Calculated properties

La3Pt3In3H2 (P-62m, No. 189) / r²SCAN / crystallographic density D_x 10.08 g/cc / cohesive energy 4.63 eV atom⁻¹ / Fermi-level density of states 0.633 per eV per atom
PtPbBi (F-43m) / r²SCAN+rVV10 / crystallographic density D_x 13.21 g/cc / E_compound − E_competing phases 72 meV per atom / cohesive energy 4.10 eV atom⁻¹ / Fermi-level density of states 0.61 per eV per atom
Pr3Lu2Pt3 (P63/mcm, No. 193) / r²SCAN / crystallographic density D_x 11.22 g/cc / E_compound − E_competing phases 45 meV per atom / Fermi-level density of states 1.04 per eV per atom
Na3ScF6 (Fm-3m) / r²SCAN / crystallographic density D_x 2.66 g/cc / E_compound − E_competing phases 118 meV per atom / cohesive energy 4.65 eV atom⁻¹ [measured: Na3ScF6 (β, P21/c): density 2.87 g/cm³ (X-ray density, X-ray diffraction)]
Cu3CdZnIn (P63mc, No. 186) / r²SCAN / crystallographic density D_x 9.03 g/cc / E_compound − E_competing phases 1 meV per atom / cohesive energy 2.83 eV atom⁻¹ / Fermi-level density of states 0.18 per eV per atom
PdBe2 (I4/mmm, No. 139) / r²SCAN / crystallographic density D_x 6.05 g/cc / cohesive energy 3.95 eV atom⁻¹ / Fermi-level density of states 0.235 per eV per atom
TiV2Ru5Ge2 (P4/nmm) / r²SCAN / crystallographic density D_x 9.82 g/cc / E_compound − E_competing phases -2 meV per atom / cohesive energy 5.87 eV atom⁻¹ / Fermi-level density of states 0.21 per eV per atom
cubic perovskite cesium calcium fluoride (Pm-3m, No. 221) / r²SCAN / crystallographic density D_x 4.15 g/cc / E_compound − E_competing phases -11 meV per atom / cohesive energy 4.82 eV atom⁻¹